First-principles data

At the RPBE level, the Sn-decorated bcc Mo Σ11(113)[11̄0] symmetric tilt GB (1.01 solutes per nm² of boundary) (remark: the same calculation in r2SCAN missed its lab check) shows a segregation energy from its most stable site in bulk Mo (negative if bound) (most stable site) of -1.27 eV.